Calculations on Ni$_6$ZnGa (P4/mmm) with DFT-r2SCAN yield a hyperbolic spectral bandwidth Δ(ħω) of 0.00 eV and an average interband contribution to Im(ε) in the 800–2500 nm range of 52.
With DFT-r2SCAN, we obtain for Pd$_9$AuGa$_2$ (P4/mmm) a bulk modulus B$_0$ of 177 GPa.
With DFT-r2SCAN, we obtain for HfRu4Ga3 (Pmmm) a plasma energy of 4.80 eV, a Fermi velocity v$_F$ (rms) of 4.15 ×10⁵ m/s, an electrical resistivity times electron MFP of 10.6 ×10⁻¹⁶ Ω m², a smallest intraband plasma frequency of 3.67 eV, a maximum plasma frequency of 6.03 eV and a ρλ product along the best axis of 6.89 ×10⁻¹⁶ Ω m².
With r²SCAN+rVV10, we obtain for Ag₂BaI₈Th (P-1, #2) a centre of gravity of the occupied Th 5f states with respect to the top of the valence band of -1.45 eV, a 5p orbital population per I atom (occupied states) of 5.4 and a centre of gravity of the occupied I 5p states with respect to the top of the valence band of -1.94 eV.
With DFT-r2SCAN, we obtain for MgPd4Zn5 (P4/mmm) a 4d orbital population per Pd atom (occupied states) of 9.6, a barycentre of the filled part of the Pd 4d band referenced to the Fermi energy of -3.29 eV, a 3d orbital population per Zn atom (occupied states) of 10 and a barycentre of the filled part of the Zn 3d band referenced to the Fermi energy of -7.52 eV.
Calculations on B33 HfPt (Cmcm) with DFT-r2SCAN yield a hyperbolic spectral bandwidth Δ(ħω) of 0.00 eV and an average interband contribution to Im(ε) in the 800–2500 nm range of 39.
Calculations on BaYCuCoO$_5$ (P4mm) with DFT-HSE06 yield a largest magnitude of the magnetisation integrated over one Co-centred atomic sphere of 2.81 μB, a largest magnitude of the magnetisation integrated over one Cu-centred atomic sphere of 0.68 μB and a largest magnitude of the magnetisation integrated over one O-centred atomic sphere of 0.32 μB.
Calculations on Ba$_4$Cr$_2$NbS$_9$ (P321) with r²SCAN shifted to the HSE06 gap yield a refractive index n (λ → ∞) of 2.54, an optical dielectric constant of 6.43, a n(589 nm) of 2.83, a birefringence Δn at long wavelengths of 0.306, a birefringence at 589 nm of 0.654 and a threshold energy for direct absorption of 1 per micrometer of 2.23 eV.
With DFT-r2SCAN, we obtain for Sr$_2$PdPtZn (Imm2) a plasma energy of 4.58 eV, a Fermi velocity v$_F$ (rms) of 6.51 ×10⁵ m/s, an electrical resistivity times electron MFP of 15.9 ×10⁻¹⁶ Ω m², a smallest intraband plasma frequency of 3.79 eV, a maximum plasma frequency of 5.28 eV and a ρλ product along the best axis of 12.6 ×10⁻¹⁶ Ω m².
With DFT-HSE06, we obtain for Ba$_3$V$_4$(PO$_4$)$_6$ (P2$_1$) a largest magnitude of the magnetisation integrated over one V-centred atomic sphere of 1.55 μB.
With DFT-r2SCAN, we obtain for Na14LiBa14N6 (Fm-3m) a bulk modulus B$_0$ of 7 GPa.
With DFT-r2SCAN, we obtain for LiCaSi$_2$ (Pnma) (remark: metallic, and in good metals electrons carry most of the heat) a Pugh's ductility index (B/G) of 1.32, a compressional wave velocity of 6.92 km/s, a transverse acoustic velocity of 4.25 km/s, an average speed of sound of 4.69 km/s, a θ$_{Debye}$ of 514 K and an amorphous limit of the lattice thermal conductivity of 1.2 W m-1 K-1.
Calculations on Na$_2$FeGeCl$_6$ (P1) with r²SCAN+U yield a calculated minimum direct band gap of 3.06 eV.
With DFT-r2SCAN, we obtain for F₁₂K₆Ru (R-3, #148) a m(Ru) of 1.63 μB.
With r²SCAN+rVV10, we obtain for YbBiCl$_6$ (C2) a bulk modulus B$_0$ of 12 GPa.
With r²SCAN+rVV10, we obtain for AgAtCl2 (C2/m) a m*$_{DOS}$ (electrons) of 0.80 m0, a N$_C$ (300 K) of 1.8e+19 cm^-3, a spacing of the two lowest CBs of 3.11 eV, a hole effective mass of 0.86 m0, a density-of-states mass m$_d$* for holes of 1.6 m0 and a VB effective density of states at 300 K of 5.1e+19 cm^-3.
Calculations on C$_{13}$H$_8$Br$_2$ClN$_3$O$_2$ (P-1) with r²SCAN+rVV10 yield a m*$_{DOS}$ (electrons) of 4.7 m0, a N$_C$ (300 K) of 2.6e+20 cm^-3, a spacing of the two lowest CBs of 0.01 eV, a hole effective mass of 5.8 m0, a density-of-states mass m$_d$* for holes of 5.3 m0 and a VB effective density of states at 300 K of 3e+20 cm^-3.
Calculations on CaCuSi (P-6m2) with DFT-r2SCAN yield a cell volume per atom of 20.0 Å3/atom.
With r²SCAN shifted to the HSE06 gap, we obtain for Al$_2$TeO$_6$ (P321) a threshold energy for direct absorption of 1 per micrometer of 5.14 eV, a calculated optical absorption onset relative to E$_g$ of 0.07 eV, a threshold energy for direct absorption of 10 per micrometer of 5.82 eV, a coefficient of direct absorption for 589 nm light of 0.00 per μm and a theoretical maximum power conversion efficiency of a 0.5 μm thick solar cell from direct absorption of 0.0 %.
Calculations on Sr$_3$PdAg$_3$ (C2/m) with DFT-r2SCAN yield a principal component of the electric field gradient at the palladium site of 6.17 ×10²¹ V/m², an EFG asymmetry parameter η at the Pd site of 0.63, a Pd quadrupolar coupling constant C$_Q$ (absolute value) of 98.4 MHz and a highest Pd NQR frequency of 27.7 MHz.
Calculations on BaZn$_2$Sb$_2$ (Pnma) with r²SCAN+rVV10 yield a principal component of the electric field gradient at the barium site of -2.91 ×10²¹ V/m², an EFG asymmetry parameter η at the Ba site of 0.91, a Ba quadrupolar coupling constant C$_Q$ (absolute value) of 16.6 MHz and a highest Ba NQR frequency of 9.38 MHz.
With r²SCAN+rVV10, we obtain for C$_7$H$_{17}$NaO$_{10}$ (P2$_1$) a stiffness coefficient c$_{44}$ of 11.6 GPa, a stiffness coefficient c$_{55}$ of 11.7 GPa, a stiffness coefficient c$_{66}$ of 19.7 GPa, a stiffness coefficient c$_{15}$ of 2.9 GPa, a stiffness coefficient c$_{25}$ of -5.9 GPa and a stiffness coefficient c$_{35}$ of 6.8 GPa.
With DFT-r2SCAN, we obtain for Cr$_3$N$_2$ (I4/mmm) a formation energy of -0.61 eV atom⁻¹.
Calculations on V$_6$WAl (Amm2) with DFT-r2SCAN yield an E$_{coh}$ (SOC) of 4.98 eV atom⁻¹.